formula  theory  remark  electron barrier from the lower sheet into the upper [eV]
monolayer GaGeTe stacked on monolayer SnS2  r2SCAN+rVV10 with HSE06 band edges  unreliable, as it has next to no gap  1.17
YOBr on HfSeS  r2SCAN+rVV10 with HSE06 band edges  -  2.60
monolayer MoTe2 stacked on monolayer ZrS2  r2SCAN+rVV10 with HSE06 band edges  unreliable, as it has next to no gap  1.12
monolayer MgI2 stacked on monolayer SiH  r2SCAN+rVV10 with HSE06 band edges  -  0.156
monolayer LaOI stacked on monolayer GeI2  r2SCAN+rVV10 with HSE06 band edges  -  1.10
monolayer GaS stacked on monolayer ZnPS3  r2SCAN+rVV10 with HSE06 band edges  -  -0.207
monolayer SnSe stacked on monolayer HfNCl  r2SCAN+rVV10 with HSE06 band edges  -  0.949
GaS on Mo0.5W0.5Te2  r2SCAN+rVV10 with HSE06 band edges  -  0.0891
AlOCl on BiITe  r2SCAN+rVV10 with HSE06 band edges  -  3.21
monolayer BN stacked on monolayer WS2  r2SCAN+rVV10 with HSE06 band edges  -  2.76
monolayer MgCl2 stacked on monolayer Sb2Te3  r2SCAN+rVV10 with HSE06 band edges  -  2.68
GeI2 on PtSSe  r2SCAN+rVV10 with HSE06 band edges  -  0.274